Within HSE06 on r²SCAN+rVV10 geometries, an α-In2Se3-type In2Te3 monolayer (centred-middle-anion AbCaB structure with octahedral metals, clamped to the polar lattice) (remark: not checked against measurements) is found to have a total energy referenced to the polar state of 316.47 meV per 5-atom cell.
an α-In2Se3-type Ga2Se3 monolayer (at -2% biaxial strain, in a form with both metals fourfold, on the polar form's lattice) was studied in PBEsol (remark: not checked against measurements; the gap closes away from the polar form, so it's sensitive to the k-mesh), where its total energy referenced to the polar state equals 101.56 meV per 5-atom cell.